Computed values

* orthorhombic MnCoSi, uniaxial strain ε = -2% along [010]: TM net magnetic moment μ 1.22 Bohr magnetons per atom
* Co<sub>6</sub>Ge<sub>5</sub>Al [Cmmm, orthorhombic]: r2SCAN meta-GGA net magnetic moment μ 0.43 Bohr magnetons per atom
* VFe<sub>3</sub> [I4/mmm, tetragonal]: r2SCAN meta-GGA (remark: doubtful) net magnetic moment μ 1.47 Bohr magnetons per atom
* Co<sub>3</sub>Ni<sub>3</sub>Cu<sub>2</sub> [Pmn2<sub>1</sub>, orthorhombic]: r2SCAN meta-GGA net magnetic moment μ 0.91 Bohr magnetons per atom